Simulation summary

Ti (space group Fm-3m), (110) surface, 12.9 Å film by DFT (r2SCAN) => work function 3.3 eV; vs experiment: Ti (P63/mmc): work function 4.33 eV (approximate)
Cu6Zn (space group R-3m), (11-20) slab, 5.1 Å film by DFT (PBEsol) => work function 4.5 eV
SrSnP (space group P4/nmm), (100) surface, 4.3 Å film by DFT (PBEsol) => work function 3.4 eV
Bi4Te2Se (space group R-3m), (11-20) slab, 4.4 Å film by DFT (PBEsol) => work function 3.9 eV
W3GeSi5 (space group Imm2), (010) slab, 14.6 Å film by DFT (PBE) => work function 4.9 eV
NbS2, neutral sulfur vacancy in a sheet, 36-atom cell by DFT (PBE) => work function 5.9 eV
hcp Ni (space group P63/mmc), (0001) surface, 4.1 Å film by DFT (PBE) => work function 5.0 eV; vs experiment: Ni (Fm-3m): work function 5.22 eV
CoPt, (11-20) film, about 8 Å thick ({110} on the underlying cubic axes), with Fe for the outermost Co by DFT (LDA) => work function 5.2 eV
beta-Nb2N, (11-20) slab, 10.5 Å film by DFT (PBE) => work function 3.5 eV
GeNiSi (space group F-43m), (110) slab, 5.9 Å film by DFT (LDA) => work function 5.0 eV
V2RuFe (space group P4/mmm), (110) surface, 6.2 Å film by DFT (PBE) (remark: doubtful) => work function 4.3 eV
HfTiCSi (space group Pmc2_1), (010) slab, 14.4 Å film by DFT (LDA) => work function 4.2 eV
Ta2NiS5 (space group Cmcm), sheet, 1 layer by DFT (LDA) => work function 5.8 eV
orthorhombic Mo2C, (001) slab, 5.2 Å film by revPBE => work function 3.7 eV; vs experiment: Mo2C (phase not stated): work function 4.74 eV
VCr3B3C (space group Amm2), (010) surface, 4.4 Å film by DFT (LDA) (remark: doubtful) => work function 4.6 eV
Te, (10-11) film, about 15 Å thick by WC => work function 5.2 eV